Simulation summary

[HSE06 ΔSCF on r²SCAN+rVV10 geometries] hydroxylated (001) surface of monoclinic HfO2 with 7.6 bridging OH groups per nm², surface O atom (bonded to 2 Hf, and to C of the adsorbate; accepting an H bond from O; 0.1 Å below the adsorbate-free surface's top heavy atom) beside intact adsorbed hexafluoroacetylacetone (enol), adsorbed at an areal density of 0.95/nm² (remark: its lab check passed, but had no case like this; at best metastable, as a reacted form is lower): O 1s core-level binding energy (CLBE, from the surface's pre-adsorption vacuum level, aligned to one measured peak) = 537.12 eV, ΔE_B(O 1s) relative to the substrate line = 1.81 eV
[HSE06 ΔSCF on r²SCAN+rVV10 geometries] α-cristobalite SiO2(101) with 4.9 single silanols per nm², O atom (in Cl2HOV; bonded to H and V; accepting an H bond from O) of the adsorbed product of the step O-VCl3* + H2O + H2O → O-VCl2(OH)* + HCl + H2O (earlier: VCl4 binds at O-H and loses Cl as HCl), coverage 0.61 per nm² (remark: its lab check passed, but had no case like this; the product may have lower forms): O 1s core-level binding energy (CLBE, from the surface's pre-adsorption vacuum level, aligned to one measured peak) = 537.93 eV, ΔE_B(O 1s) relative to the substrate line = -0.02 eV
[HSE06 ΔSCF on r²SCAN+rVV10 geometries] hydroxylated alpha-phase Al2O3 (0001) with 15.3 × 10¹⁴ bridging OH groups per cm², O atom (in a molecule with no bond to the surface; bonded to C; one of 3 alike) of intact adsorbed tricarbonyl(1,3-cyclohexadiene)ruthenium, adsorbed at an areal density of 0.73/nm² (remark: its lab check passed, but had no case like this): O 1s core-level binding energy (CLBE, from the surface's pre-adsorption vacuum level, aligned to one measured peak) = 538.35 eV, ΔE_B(O 1s) relative to the substrate line = 4.19 eV